DFT results

We ran DFT (r2SCAN) on Y2Ni2Al in C2/c, monoclinic and found that its Re(ε) at 633 nm is -5.2 and its Im(ε) at 633 nm is 18. When HfCoGe in Pnma is calculated with DFT (r2SCAN), the calculated bandgap energy is 0.0 eV. When Zr6C2ON3 in C2/m, monoclinic is calculated with DFT (r2SCAN), the visible transmittance T_vis at a film thickness of 10 nm is 58 %, the energy width ΔE of the hyperbolic window is 0.00 eV and the average interband dielectric loss factor ε″ over the 800–2500 nm band is 45. We ran DFT (r2SCAN) on ScAu4In in Cmmm and found that its reflectance trough wavelength is 700 nm and its dip reflectivity R_dip is 52 %. We ran r2SCAN+U on MgV3O8 in P21/c, monoclinic and found that its E_f is -2.5 eV/atom. When Mg3Au2Zn9 in Immm is calculated with DFT (r2SCAN), the distance between nearest zinc atoms is 2.49 angstrom, the Au–Zn nearest-neighbor distance is 2.66 angstrom and the Mg–Zn nearest-neighbor distance is 2.82 angstrom. When Cu2Ni3Se8 in C2/m is calculated with DFT (r2SCAN), the ε″ (interband, 3 eV) is 8.3 and the ε″ (interband, 5 eV) is 3.8. We ran DFT (r2SCAN) on Ca2LaRuO6 in P21/c and found that its energy separation to the next valence band of the same spin is 0.00 eV. We ran DFT (r2SCAN) on ordered Sr0.5Ca0.5PdAl2 in Amm2, orthorhombic and found that its energy width ΔE of the hyperbolic window is 0.00 eV and its average interband dielectric loss factor ε″ over the 800–2500 nm band is 32. When Y4BiN3 in P63/mmc, hexagonal is calculated with DFT (r2SCAN), the D(EF) is 0.28 per eV per atom. When MgRh4Zn2Al in P4/mmm, tetragonal is calculated with DFT (r2SCAN), the ε″ (interband, 0.5 eV) is 26, the ε″ (interband, 0.75 eV) is 22, the ε″ (interband, 1 eV) is 18, the ε″ (interband, 1.25 eV) is 12, the ε″ (interband, 1.5 eV) is 11 and the ε″ (interband, 2 eV) is 13. We ran r2SCAN+U on Np(SeO3)2 (neptunium(IV) selenite) in P21/c, monoclinic and found that its volume magnetization μ0M is 0.26 T. We ran r2SCAN+rVV10 on MnN2Br2 in C2/m and found that its principal component of the electric field gradient at the manganese site is 0.25 ×10²¹ V/m², its asymmetry parameter of the electric field gradient at Mn is 0.22, its magnitude of CQ(Mn) is 1.97 MHz, its frequency of the uppermost Mn NQR line is 0.587 MHz, its principal component of the electric field gradient at the nitrogen site is -11.5 ×10²¹ V/m² and its asymmetry parameter of the electric field gradient at N is 0.01. When K2Cu(SeO4)2 in P-1, triclinic is calculated with DFT (r2SCAN), the me* is 11.00 m_e. When NbReSi in P-62m, hexagonal is calculated with DFT (r2SCAN), the elastic tensor component C11 is 447 GPa, the elastic tensor component C12 is 179 GPa, the elastic tensor component C13 is 196 GPa, the elastic tensor component C33 is 339 GPa and the elastic tensor component C44 is 164 GPa. When Y12Ni6In in Im-3 is calculated with DFT (r2SCAN), the mean atomic volume is 24 Å³ per atom.